{"compound": "MoTlOCl4", "space_group": "C2, No. 5", "system": "+3% uniaxial strain along [001]", "method": "PBEsol+SOC", "maximum spin magnetic moment on a single atom [μ_B]": 0.769, "highest atom-resolved orbital moment mL in absolute value [μ_B]": 0.033}
{"compound": "MnW5", "space_group": "Cmmm, No. 65", "system": "spins alternating (110) planes", "method": "DFT-PBEsol", "mean atomic volume [Å³ per atom]": 15}
{"compound": "Sc5CuSe6S2", "space_group": "R3m, No. 160", "method": "DFT (r2SCAN)", "effective mass of electrons [m₀]": 0.76}
{"compound": "CdLa2MnO6", "space_group": "R-3, No. 148", "method": "r2SCAN+rVV10", "bulk modulus [GPa]": 159}